Calculated properties

monoclinic HfO₂, Co interstitial defect (Coᵢ), overall spin moment 2 μB when the defect charge is +1, 1 μB when it is 0, metastable arrangement when it is +1 | r²SCAN (remark: such barriers missed their lab check, and real ones can be far lower) | electron capture barrier Eb (classical, CCD, initial charge state q = +1) 0.00 eV | Marcus barrier for conduction-band electron capture by the +1 charge state 0.00 eV
4H-CSi [#186], C-site O neighboring a vacancy on the Si sublattice (OC–VSi), hk pair with h on the C sublattice and k on the Si sublattice, net magnetic moment 1 μB when the charge is -1 and 0 μB when it is -2 | DD-r2SCAN (remark: such barriers missed their lab check, and real ones can be far lower) | electron capture barrier Eb (classical, CCD, initial charge state q = -1) 0.19 eV | Marcus barrier for conduction-band electron capture by the -1 charge state 0.21 eV
β-N₄Si₃, Si-site Re (ReSi), total spin moment of 2 μB in the -5 charge state and 1 μB in the -6 charge state | r²SCAN (remark: an unsure charge correction; such barriers missed their lab check, and real ones can be far lower) | electron capture barrier Eb (classical, CCD, initial charge state q = -5) 0.14 eV | Marcus barrier for conduction-band electron capture by the -5 charge state 0.13 eV
α-quartz SiO2 [P3221], Cd on Si's site, net spin 4 μB at charge +2 and 3 μB at charge +1, in a metastable form at charge +1 | HISS (remark: the same atoms are lower as another defect; the spin is unsure; such barriers missed their lab check, and real ones can be far lower) | classical hole trapping barrier from configuration-coordinate potential energy curves, defect charge +1 before capture 0.07 eV | Marcus barrier height for hole trapping at the defect with charge +1 0.07 eV